Computed values

Task: estimate the DD-RSH-CAM result for a substitutional Sb impurity at the Se site (Sb_Se) in rhombohedral bismuth selenide (6c site, 3-fold coordinated by bismuth, average site–Bi distance 2.85 Å) (remark: a further charge may be stable; a charge may not be stable; this method missed its lab check).
Answer: highest thermodynamically stable charge state 5 e and minimum stable charge state -1 e

Task: estimate the ωB97M-V/SMD//B3LYP-D4 result for the wet chemical oxidation of the Al-As bond in AlAs (cluster model AlCl2(H2O)-AsH2) by aqueous H2O2 (with 3 extra water molecules treated explicitly, 1 mol L⁻¹ etchant, oxidation via a multistep mechanism) (remark: this method missed its lab check; B3LYP-D4 and ωB97M-V disagree, so the saddle may be misplaced; probably too high, as this functional overestimates saddles with a long O-O bond; the metal has fewer neighbors than in many solids, so may react far more easily than its film; the metal may hold too few waters; ωB97M-V's barriers on metals are below measured ones).
Answer: gas-phase electronic contribution to the activation free energy at 25 °C 68.7 kJ mol⁻¹, implicit-solvent correction to the activation free energy at 25 °C 14.6 kJ mol⁻¹, ZPE contribution to ΔG‡ at 25 °C -1.3 kJ mol⁻¹, thermal enthalpy component of the free energy barrier at 25 °C -2.9 kJ mol⁻¹ and entropy correction (-TΔS) to the Gibbs activation energy at 25 °C 7.1 kJ mol⁻¹

Task: estimate the r2SCAN molecular dynamics result for the Mo PKA in molybdenum disulfide (MoS2) (2H, bonded to 6 S, 150 atoms at 0 K, r2SCAN+rVV10 lattice, kick [-1 0.73 0.27 -0.02], 55° off bond, 0.8 Å impact parameter with the Mo atom 3.1 Å ahead, one run after a 42.8 eV kick).
Answer: time to peak potential energy 93.5 fs, PKA displacement magnitude Δr at maximum E_pot 3.35 Å, Mo–Mo distance of closest approach in the simulation cell 1.66 Å, Mo–S distance of closest approach in the simulation cell 1.83 Å and S–S distance of closest approach in the simulation cell 1.79 Å

Q: What does r2SCAN meta-GGA give for a Ga atom (bonded to 5 O; to 4 O without the defect; 2.34 Å from the defect) at an O vacancy (charge +2; the missing O was bonded to 2 Ga and 1 Zn; nearest metals Ga at 2.3 Å, Ga at 2.5 Å, Ga at 2.6 Å, Zn at 3.1 Å and Ga at 3.4 Å) in amorphous gallium zinc oxide with an atomic Ga:Zn ratio of 2:1 (remark: not checked against measurements; a learned potential made the glass; without the cell's charged background, about 0.2 eV higher per unit of positive charge; with the core hole its sign may differ)?
A: The initial-state Ga 1s core-level shift (CLS) from the mean Ga binding energy in the defect-free film is 0.29 eV and the Ga 1s binding energy shift in the initial-state approximation, relative to the same atom without the defect is 0.46 eV.

Q: What does r2SCAN on r2SCAN+rVV10 geometries give for a surface O atom (bonded to 2 Sn, and to Si of the adsorbate; level with the adsorbate-free surface's top heavy atom) beside reacted SiMe3Cl (split into C3H9Si (on O) and Cl (on Sn)) on bare SnO2 rutile (110) surface (adsorbate coverage of 0.78 per nm²) (remark: other products may be lower)?
A: The ground-state q_Bader(O) is -1.45 e and the q_Bader(O) with the core hole (hole charge included) is -0.88 e.

Task: estimate the HSE06 on r2SCAN geometries result for an In atom (neighbours O at 2.10, 2.10, 2.11, 2.28 and 2.32 Å; nearest metal Zn at 3.11 Å; 4.26 Å from the defect) at an O vacancy holding one H (charge 0; as H on metal; the missing O was bonded to 1 In, 2 Ga and 1 Zn; nearest metals Zn at 1.7 Å, Ga at 1.9 Å, Ga at 2.3 Å, In at 2.7 Å and Ga at 3.2 Å) in a-In–Ga–Zn–O with cation ratio In:Ga:Zn = 1:3:6 (remark: a learned potential made the glass; it may ionize in a larger cell; this form is never the stable one in HSE06).
Answer: s-projected atomic spin population (PAW sphere) 0.011 electrons, p-orbital spin population in the atom's PAW sphere 0.003 electrons and n_d↑ − n_d↓ in the atom's PAW sphere 0.000 electrons

Task: estimate the rev-vdW-DF2 result for Cu(P(CH3)3)Cp adsorbed on Al/Cu-terminated η2-CuAl(001) (axes b < c < a).
Answer: d(Cu–C) in the adsorbate 2.27 Å

Q: What does HSE06 hybrid DFT give for a substitutional vanadium impurity at the Hf site in tetragonal hafnium silicate (HfSiO4) (space group No. 141) (charge 0, spin 1/2, about D2d symmetry, nucleus: V with 8 O at 2.05 to 2.17 Å, part of the defect and with the most spin) (remark: not checked against measurements)?
A: The eQV_zz/h (⁵¹V) is -12.9 MHz and the nuclear quadrupole coupling asymmetry η is 0.00.